Calculated properties

AlH3(N(CH3)3) adsorbed on Al/Ni-terminated NiAl(110) precovered with 3.0 Me-amd per nm², 1.64 nm² cell, Me-amd: N,N'-dimethylacetamidinate; rev-vdW-DF2; d_Al–N of the adsorbed species 2.06 Å; d_C–N of the adsorbed species 1.48 Å; d_Al–H of the adsorbed species 1.61 Å